Computed values

At the r²SCAN on HSE06 geometries level, the Mg_Al-Zn_Al complex in w-aluminium nitride (charge +1, spin 3/2, about C1 symmetry, nucleus: N with 3 Al at 1.88 to 1.92 Å and 1 Zn at 2.02 Å, 6.11 Å from the atom with the most spin) (remark: the ground state is unsure; in a test radical the isotropic part was over 25% off the all-electron value) shows a ¹⁴N Fermi contact hyperfine constant of 7.24 MHz and a dipolar hyperfine coupling T of ¹⁴N (A∥ = A_iso + 2T) of 5.67 MHz.
At the HSE06 level, Al on B's site in h-BN (P63/mmc) (at the measured lattice, charge -1, spin 1/2, about Cs symmetry, nucleus: N with 3 B at 1.44 to 1.50 Å, 1.5 Å from the atom with the most spin) (remark: this charge is never the stable one) shows a ¹⁴N Fermi contact hyperfine constant of 25.8 MHz, a dipolar hyperfine coupling T of ¹⁴N (A∥ = A_iso + 2T) of 4.01 MHz, a ¹⁴N nuclear quadrupole coupling constant of 0.78 MHz, an asymmetry parameter η of 0.79, a net unpaired spin inside the atomic Voronoi polyhedron of 0.083 electrons and a s-orbital spin population in the atom's PAW sphere of 0.009 electrons.
At the DD-PBE0 on HSE06 geometries level, the Sc_Ga-V_Ga complex in wurtzite gallium mononitride (charge -1, spin 1, about Cs symmetry, nucleus: N with 2 Ga at 1.85 Å and 1 Sc at 1.97 Å, 3.4 Å from the atom with the most spin) shows a ¹⁴N Fermi contact hyperfine constant of 4.16 MHz, a dipolar hyperfine coupling T of ¹⁴N (A∥ = A_iso + 2T) of 2.20 MHz, a ¹⁴N nuclear quadrupole coupling constant of 1.74 MHz and a net unpaired spin inside the atomic Voronoi polyhedron of 0.093 electrons.